Calculations on tetragonal TiCo2Ni (P4/mmm) (double counting: fixed, kelvin: 600) with PBEsol+DMFT at 600 K with a fixed double counting yield a magnetic ions' share of the states at the poorer edge of the gap by DMFT, taken as 0 if there is no gap or a wide band sets it of 0.0 %.
Calculations on hexagonal Y5Zr3Ni16As12 (P-62m) with PBEsol+DMFT at 600 K with a fixed double counting yield a magnetic ions' share of the states at the poorer edge of the gap by DMFT, taken as 0 if there is no gap or a wide band sets it of 0.0 %.
Calculations on Li5Rh3O8 (R-3m) (double counting: following, kelvin: 600) with PBEsol+DMFT at 600 K yield a magnetic ions' share of the states at the poorer edge of the gap by DMFT, taken as 0 if there is no gap or a wide band sets it of 0.0 %.
Calculations on LaNiO2 (P4/mmm) (double counting: fixed, kelvin: 600) with PBEsol+DMFT at 600 K with a fixed double counting yield a magnetic ions' share of the states at the poorer edge of the gap by DMFT, taken as 0 if there is no gap or a wide band sets it of 0.0 %.
With PBEsol+DMFT at 600 K with a fixed double counting, we obtain for Mn3IrH (P63/mmc) (double counting: fixed, kelvin: 600) a magnetic ions' share of the states at the poorer edge of the gap by DMFT, taken as 0 if there is no gap or a wide band sets it of 0.0 %.
Calculations on MnO2 (Fd-3m) (double counting: following, kelvin: 600) with PBEsol+DMFT at 600 K with no U on the anions yield a magnetic ions' share of the states at the poorer edge of the gap by DMFT, taken as 0 if there is no gap or a wide band sets it of 57 %.
Calculations on tetragonal Co2Pt2Zn (I4/mmm) (double counting: fixed, kelvin: 600) with PBEsol+DMFT at 600 K with a fixed double counting yield a magnetic ions' share of the states at the poorer edge of the gap by DMFT, taken as 0 if there is no gap or a wide band sets it of 0.0 %.
With PBEsol+DMFT at 600 K with a fixed double counting, we obtain for tetragonal Co2NiGa2 (I4/mmm) (double counting: fixed, kelvin: 600) a magnetic ions' share of the states at the poorer edge of the gap by DMFT, taken as 0 if there is no gap or a wide band sets it of 0.0 %.
Calculations on YPdO2 (R-3m) (double counting: following, kelvin: 600) with PBEsol+DMFT at 600 K yield a magnetic ions' share of the states at the poorer edge of the gap by DMFT, taken as 0 if there is no gap or a wide band sets it of 0.0 %.
Calculations on L10 MnIr (double counting: fixed, kelvin: 600) with PBEsol+DMFT at 600 K with a fixed double counting yield a magnetic ions' share of the states at the poorer edge of the gap by DMFT, taken as 0 if there is no gap or a wide band sets it of 0.0 %.
With PBEsol+DMFT at 600 K, we obtain for MgAlCrO4 spinel (Imma) (double counting: following, kelvin: 600) a magnetic ions' share of the states at the poorer edge of the gap by DMFT, taken as 0 if there is no gap or a wide band sets it of 79 % and a mean lasting moment of the Cr atoms by DMFT of 2.9 μB.
Calculations on Fe3Pt (I4/mmm) (double counting: fixed, kelvin: 1200) with PBEsol+DMFT at 1200 K with a fixed double counting yield a magnetic ions' share of the states at the poorer edge of the gap by DMFT, taken as 0 if there is no gap or a wide band sets it of 0.0 %.